{"formula": "reaction Co(tmeda)Cl2* → Co(tmeda)Cl* + Cl* on Si-terminated CoSi2(111) precovered with 5.4 CH3 per nm²", "case": "1.49 nm² cell, tmeda: tetramethylethylenediamine", "xc": "harmonic transition-state theory on RPBE//rev-vdW-DF2", "remark": "the surface itself rearranges; the barrier may be too low, as DFT didn't follow the whole path; may be too fast, as any rise to the separated fragments isn't counted", "lg(k_fwd/s⁻¹) at 200 °C": 13.0, "lg(k_fwd/s⁻¹) at 300 °C": 13.1, "lg(k_fwd/s⁻¹) at 400 °C": 13.1}
{"formula": "ceria (CeO2)", "case": "point defect B(i), with Δμ_B = 0 eV relative to the elemental phase", "xc": "r2SCAN with HSE06 band edges + a polaron self-interaction correction", "remark": "a lower state may be missing; not checked against measurements", "E_form at the VBM (q = +2) [eV]": -4.60}
{"formula": "amorphous InGaZnO4 (cooled at 3 K/ps)", "case": "O atom (of those within 4 Å) whose 1s level changes most at an O vacancy holding one H (charge -1; with two electrons trapped on metals)", "xc": "HSE06 on r2SCAN geometries", "remark": "such values missed their lab check; a learned potential made the glass; some sites may ionize in a larger cell; some sites include a lasting rearrangement of the glass; most sites are probably less stable than at charge +1", "mean abs(C_Q) of ¹⁷O bonded to 1 In and 2 Ga (4 sites) [MHz]": 4.05, "mean ¹⁷O abs(C_Q), 6 sites bonded to 1 In, 1 Ga and 1 Zn [MHz]": 4.71}
{"formula": "α-cristobalite SiO2(101) with 4.9 single silanols per nm²", "case": "reaction O-H* + O-Hf(NEtMe)3* → (O)2Hf(NEtMe)2* + HNEtMe (later ligand exchange; following O-H* + Hf(NEtMe)4 → O-Hf(NEtMe)3* + HNEtMe; the grafted Hf is bonded to one O and one OH of the surface), 1.63 nm² cell", "xc": "HSE06-D3(BJ)//r2SCAN+rVV10", "remark": "r2SCAN+rVV10 missed its lab check on barriers", "ΔE‡ (largest minimum-to-saddle-point energy rise) [eV]": 0.05}
{"formula": "intermediate in the gas-phase ligand-exchange reaction VOCl3 + AlH(CH3)2 → VH(O)Cl2 + Al(CH3)2Cl", "case": "off-pathway species, S = 0, with both reactant-side and product-side bonds", "xc": "PW6B95-D3(BJ)//ωB97X-D3(BJ)", "remark": "not checked against measurements", "H_rel (298 K, separated reactants as zero) [kJ/mol]": -106.0}
{"formula": "near-interface V_O in a HfO2/SiO2/Si(110) heterostructure", "case": "2.0 Å into the amorphous SiO2 from interface 3, the second interface of SiO2 with HfO2, total charge +1, reaction: H in the O vacancy → the vacancy + H on a nearby anion", "xc": "HSE06 + transition-state theory with a kT/h prefactor", "remark": "one path at one site in one model; not checked against measurements", "decadic logarithm of the forward rate constant in 1/s, corrected for zero-point energy, at 125 °C": -20.7, "decadic logarithm of the forward rate constant in 1/s, corrected for zero-point energy, at 400 °C": -6.7}
{"formula": "Al on Ga's site near the interface of amorphous Al2O3 on amorphous InGaZnO4", "case": "2.2 Å into the amorphous InGaZnO4 from interface 1, at a site bonded to 5 O", "xc": "hybrid DFT (HSE06)", "remark": "one site in one model", "net spin magnetic moment in charge state 0 [μ_B]": 0.00, "shortest bond length of the Al atom, to O, charge state 0 [Å]": 1.743, "IAO partial charge on Al (charge state 0) [e]": 1.17}
{"formula": "clean Mo(110)", "case": "O atom (bonded to H and P; one of 2 alike) of intact adsorbed BuPO3H2, coverage = 0.65/nm2", "xc": "r2SCAN on r2SCAN+rVV10 geometries", "O Bader charge (ground state) [e]": -1.45, "final-state Bader charge of O, including the core-hole charge [e]": -0.96, "screening electrons gained by the adsorbate with the core hole (Bader count, which overstates charge transfer)": 0.65}